Calculated properties

tetragonal Fr2NbSeBr5 (space group I4mm); TM (remark: doubtful: it includes the strain energy of another functional's geometry); energy of formation -1.47 eV per atom
tetragonal CdZn4O5 (space group I-4); DFT (PBEsol); energy of formation -1.36 eV per atom
hexagonal Sc3Pd2Ga4 (space group P-6); optB88-vdW (remark: doubtful: it includes the strain energy of another functional's geometry); energy of formation -0.78 eV per atom
monoclinic Li2CaI4 (space group C2/m); DFT (PBEsol); energy of formation -1.55 eV per atom
MgCdS2 (space group Pmc21); r2SCAN meta-GGA; energy of formation -1.25 eV per atom
tetragonal La4YIn5 (space group P4/mmm); DFT (PBEsol); energy of formation -0.54 eV per atom
GdTlSe2 (space group R-3m); r2SCAN meta-GGA (remark: doubtful: it includes the strain energy of another functional's geometry); energy of formation -1.57 eV per atom
tetragonal TlGaSe2 (space group I4/mcm); DFT (PBEsol); energy of formation -0.53 eV per atom
Ba2Ca2Sn2AsP3 (space group Cm); r2SCAN meta-GGA; energy of formation -0.99 eV per atom
Zr6Co6Li2Ni (space group Immm); SOGGA (remark: doubtful: it includes the strain energy of another functional's geometry); energy of formation -0.20 eV per atom
trigonal NbMo3Cu2Al6 (space group P3m1); DFT (PBEsol); energy of formation -0.25 eV per atom
orthorhombic Sn2ZnO3 (space group Pmn2_1); HSE06 hybrid DFT; energy of formation -1.21 eV per atom
trigonal GeBiTe3 (space group P-31m); rMS-RPBEl (remark: doubtful: it includes the strain energy of another functional's geometry); energy of formation -0.16 eV per atom
tetragonal Ti4Cr3N7 (space group I4mm); DFT (PBEsol) (remark: not the ground state); energy of formation -1.32 eV per atom
tetragonal La2MoO6 (space group I4_1/acd); r2SCAN meta-GGA; energy of formation -3.18 eV per atom
trigonal PtCu2Al2 (space group P3m1); DFT (PBEsol); energy of formation -0.46 eV per atom
trigonal SrCu2Se2 (space group P-3m1); WC (remark: doubtful: it includes the strain energy of another functional's geometry); energy of formation -0.84 eV per atom
Tl2Cu2ZrS4 (space group C2/m); r2SCAN+SOC (remark: doubtful: it includes the strain energy of another functional's geometry); energy of formation -0.89 eV per atom
tetragonal KRb4AuO2Te (space group P4/mmm); OFR2; energy of formation -1.09 eV per atom
monoclinic AuAgSn2 (space group P2_1/m); vdW-DF (remark: doubtful: it includes the strain energy of another functional's geometry); energy of formation 0.10 eV per atom
monoclinic GdBiO3 (space group Cm); r2SCAN meta-GGA (remark: doubtful: it includes the strain energy of another functional's geometry); energy of formation -2.50 eV per atom
monoclinic Sr2IrCd2 (space group C2/m); DFT (PBEsol); energy of formation -0.22 eV per atom
ZnWO4 (space group P21/c); HSE06 hybrid DFT; energy of formation -1.85 eV per atom [measured: ZnWO4 (P2/c): formation enthalpy = -1235 kJ/mol (298 K)]
AgGaOS (space group P21/c); MACE-MPA-0 (machine-learned potential); energy of formation -0.95 eV per atom